Simulation summary

Task: estimate the GGA-PBEsol result for Pd<sub>4</sub>Cu<sub>3</sub>As [I4/mmm].
Answer: density of states within about 0.4 eV of the Fermi level 0.429 states/eV per atom

Task: estimate the r²SCAN result for the MgCdZnSe<sub>3</sub> (010) surface [Imm2] (8.3 Å thin film).
Answer: ionization energy 6.11 eV

Q: What does GGA-PBEsol give for the RbVO<sub>3</sub> (010) surface [Pbcm] (11.3 Å thin film)?
A: The surface energy is 0.22 J/m2.

As measured, undoped MgWO4 (wolframite, P2/c) has a band gap of 4.06 eV (direct, optical absorption).
Task: estimate the HSE result for copper incorporated on the magnesium sublattice in wolframite-type MgWO<sub>4</sub> [P2/c] (doped with 12.5% copper).
Answer: theoretical widest gap near the Fermi level 3.418 eV, theoretical gap between filled and empty levels 3.418 eV, net spin moment of the cell 1 μB and largest spin moment on one atom 0.807 μB